DD-PBE0 on HSE06 geometries gives a substitutional Mn impurity at the Ti site in anatase titanium(IV) oxide [I41/amd, no. 141] (defect charge 0, total spin 3/2, point symmetry close to D2d) a total net spin on manganese atoms of 2.83 electrons, a total net spin on oxygen atoms of 0.10 electrons and a total net spin on titanium atoms of 0.06 electrons.